With r2SCAN+rVV10, we obtain for a Zn_Si center in vanadium disilicide (VSi₂) (No. 153) (site fraction 1/18) a density of states N(E) averaged over approximately EF ± 0.4 eV of 0.430 states/eV per atom.

Calculations on Nb14WFe (P4/mmm) with HISS yield a density of states N(E) averaged over approximately EF ± 0.4 eV of 0.926 states/eV per atom.

Calculations on Ba6AgN (R-3) with HSE06 hybrid DFT yield a density of states N(E) averaged over approximately EF ± 0.4 eV of 0.890 states/eV per atom.

With LAK, we obtain for Sn substituting for Bi in Ba2Bi (I4/mmm) (10% Sn) a density of states N(E) averaged over approximately EF ± 0.4 eV of 0.441 states/eV per atom.

Calculations on a Cu_Ru[0] center in CuRuO₄ (No. 30) (24-atom supercell) with r2SCAN+rVV10 yield a density of states N(E) averaged over approximately EF ± 0.4 eV of 0.599 states/eV per atom.

With HSE06 hybrid DFT, we obtain for a Ta_Sn center in hexagonal SnTi₃ (site fraction 1/6) a density of states N(E) averaged over approximately EF ± 0.4 eV of 0.713 states/eV per atom.

With HSE06 hybrid DFT, we obtain for Ti₇WSi₅Ge₃ (No. 6) a density of states N(E) averaged over approximately EF ± 0.4 eV of 0.416 states/eV per atom.

Calculations on Co₃CaB₂ (No. 191) with TM yield a density of states N(E) averaged over approximately EF ± 0.4 eV of 0.428 states/eV per atom.

With r2SCAN meta-GGA, we obtain for a Si_Ge center in InPd₇Ge₂ (No. 69) (site fraction 1/6) a density of states N(E) averaged over approximately EF ± 0.4 eV of 0.290 states/eV per atom.

Calculations on an In_Mo center in A15 Mo₃Ge (No. 223) (site fraction 1/24) with DFT-LDA yield a density of states N(E) averaged over approximately EF ± 0.4 eV of 0.548 states/eV per atom.

With DFT (PBEsol), we obtain for a Pb_In center (6-fold site) in In₃Pd₂ (No. 164) (dopant: Pb, 3.7%) a density of states N(E) averaged over approximately EF ± 0.4 eV of 0.282 states/eV per atom.

With DFT (PBEsol), we obtain for a Pb_Al center (next to 9 Al and 3 Cr) in Al₅Cr (No. 15) (site fraction 1/30) a density of states N(E) averaged over approximately EF ± 0.4 eV of 0.411 states/eV per atom and a net spin magnetization integrated over the cell of 0.025 μ_B.